DFT results

crystal; case; functional; remark; result
SiH2 adsorbed on Mo(110); -; rev-vdW-DF2; this method missed its lab check; formation energy (reference species: SiH4(g), H2(g)) -1.81 eV
beta-Si3N4; niobium-for-silicon substitution, total magnetization (μB): 1 for q = -2, 0 for q = -3; DD-r²SCAN; "one charge is never the lowest (negative U); such values missed their lab check"; "Franck-Condon photoionization energy for electron release from charge -3 2.56 eV; vertical emission energy for radiative hole capture at charge state -3 4.39 eV"
N_O defect in amorphous InGaZnO4 with a low mass density of 5.24 g cm⁻³; site: O, original bonds: O–Ga 1.86 Å, O–Ga 1.88 Å, O–Zn 2.04 Å; HISS; "a learned potential made the glass; not checked against measurements, and a related check on crystals missed; one site in one model"; "ΔE for filling V_O with ½N2 (q = 0 → -1, E_F = E_CBM, negative if favorable) -0.81 eV; ΔE for filling V_O with ½N2 (q = +2 → -1, E_F = E_CBM, negative if favorable) -1.02 eV"
wurtzite Al0.67Sc0.33N(0001) thin-film capacitor with its top and bottom Al(111) electrodes shorted together; 8 cation planes thick, ordered alloy with zigzag chains of the rarer cation, fcc Al strained to fit the film, abrupt single-domain model, with 2/3 N added for each outermost cation at its top interface, polarized toward the top interface, at the interface that the polarization points away from; r²SCAN+rVV10; "not checked against measurements; an electrode reconstructed"; "distance along the interface normal from the film's last cations to the 1st electrode layer 2.58 Å; rumpling of the electrode's first atomic plane 0.84 Å; area-normalized Bader charge of the adjacent half-electrode 5.72 e/nm²; average net Bader charge of the outermost N in the film -2.28 e; maximum protrusion of film nitrogen beyond the film's outermost cations 0.58 Å"